First-principles data

- amorphous SiO2 surface model (OH coverage = 4.1 nm⁻²), band of the Hf-Cl stretch of Cl bonded to Hf (one mode per cell) at the reacting site before the step O-H* + (O)2HfCl2* → (O)3HfCl* + HCl (earlier: HfCl4 binds at O-H and loses Cl as HCl, then the grafted group loses Cl as HCl to another O-H), lateral cell size 1.5 nm²: rev-vdW-DF2 (remark: not checked against measurements; one small patch, and a learned potential made the glass; less sure, as it couples to atoms that were held) IR intensity per cell with the field normal to the surface 44 km/mol
- clean Si(001)-2×1, band of the symmetric stretch of H bonded to Ge and Si (one mode per cell) at the reacting site after the step Ge2H6(g) → Ge2H5* + H* (at neighbouring atoms of two dimers in one row (bare Si and bare Si)), 2.4 nm² cell: rev-vdW-DF2 (remark: not checked against measurements; the product may have lower forms) IR intensity per cell with the field normal to the surface 0.0 km/mol